First-principles data

At the HSE level, the B-vacancy pair (B_Ga–V_As) in ZB gallium arsenide (charge 0, spin 1/2, about Cs symmetry, nucleus: Ga with 4 As at 2.44 to 2.49 Å, 3.9 Å from the atom with the most spin, mean of 2 alike) (remark: this charge is never the stable one; the isotropic part lacks core polarization) shows an isotropic ⁶⁹Ga hyperfine coupling a of 57.6 MHz and an axial ⁶⁹Ga hyperfine coupling b (A∥ = a + 2b) of 1.45 MHz. According to DD-PBE0 on HSE06 geometries, Fe on Ga's site next to Si on Ga's site in wurtzite GaN (space group P63mc) (charge +1, spin 5/2, about C1 symmetry, nucleus: Ga with 4 N at 1.94 to 1.96 Å, 3.2 Å from the atom with the most spin) (remark: the isotropic part lacks core polarization) has an isotropic ⁶⁹Ga hyperfine coupling a of 6.62 MHz and an axial ⁶⁹Ga hyperfine coupling b (A∥ = a + 2b) of 1.08 MHz. At the DD-PBE0 on HSE06 geometries level, the Ca-N pair (Ca_Ga–N_O) in monoclinic gallium(III) oxide (charge +3, spin 1/2, on the O site with 3 Ga at a mean 1.91 Å and the Ga site with 6 O at a mean 2.00 Å, about C1 symmetry, nucleus: Ga with 5 O at 1.84 to 2.15 Å, 2.72 Å from the atom with the most spin) (remark: the isotropic part lacks core polarization) shows an isotropic ⁶⁹Ga hyperfine coupling a of 15.3 MHz and an axial ⁶⁹Ga hyperfine coupling b (A∥ = a + 2b) of 1.89 MHz. At the DD-PBE0 on HSE06 geometries level, the Cd-Zn pair (Cd_Ga–Zn_Ga) in zinc-blende gallium phosphide (space group F4̄3m) (charge -1, spin 1/2, about Cs symmetry, nucleus: Ga with 4 P at 2.31 to 2.37 Å, 2.31 Å from the atom with the most spin, mean of 2 alike) (remark: the isotropic part lacks core polarization) shows an isotropic ⁶⁹Ga hyperfine coupling a of -35.4 MHz and an axial ⁶⁹Ga hyperfine coupling b (A∥ = a + 2b) of -0.91 MHz. At the HSE level, the W-F pair (W_In–Fᵢ) in InGaZnO₄ (IGZO) (space group P2/m) (Ga and Zn ordered in rows, charge +1, spin 1/2, on the In site with 6 O at a mean 2.19 Å, about Cs symmetry, nucleus: Ga with 5 O at 1.86 to 2.09 Å, 3.64 Å from the atom with the most spin) (remark: sensitive to the k-mesh; the isotropic part lacks core polarization) shows an isotropic ⁶⁹Ga hyperfine coupling a of 11.1 MHz and an axial ⁶⁹Ga hyperfine coupling b (A∥ = a + 2b) of 0.55 MHz. According to PBEsol on HSE06 geometries, the Ga-Ga pair (Ga_Ge–Ga_Ge) in rutile germania (charge 0, spin 1, about Cs symmetry, nucleus: Ga with 6 O at 1.87 to 2.08 Å, part of the defect, 2.04 Å from the atom with the most spin) (remark: not a gapped ground state in this method; the isotropic part lacks core polarization) has an isotropic ⁶⁹Ga hyperfine coupling a of -31.2 MHz and an axial ⁶⁹Ga hyperfine coupling b (A∥ = a + 2b) of -0.46 MHz. At the HSE level, the Ga-Hf pair (Ga_Al–Hf_Al) in wurtzite aluminum nitride (space group P6₃mc) (charge 0, spin 1/2, about C1 symmetry, nucleus: Ga with 4 N at 1.93 to 1.95 Å, part of the defect, 3.14 Å from the atom with the most spin) (remark: rough, as it's sensitive to the k-mesh; the isotropic part lacks core polarization) shows an isotropic ⁶⁹Ga hyperfine coupling a of -11.2 MHz and an axial ⁶⁹Ga hyperfine coupling b (A∥ = a + 2b) of -0.91 MHz. According to r2SCAN on HSE06 geometries, the Ga-Mg pair (Ga_Al–Mg_Al) in theta-aluminum oxide (space group C2/m) (charge +1, spin 1, on the Al site with 4 O at a mean 1.77 Å and the Al site with 6 O at a mean 1.93 Å, about C1 symmetry, nucleus: Ga with 4 O at 1.81 to 1.85 Å, part of the defect, 4.24 Å from the atom with the most spin) (remark: the isotropic part lacks core polarization; in a test radical the isotropic part was over 25% off the all-electron value) has an isotropic ⁶⁹Ga hyperfine coupling a of -3.97 MHz and an axial ⁶⁹Ga hyperfine coupling b (A∥ = a + 2b) of 0.14 MHz.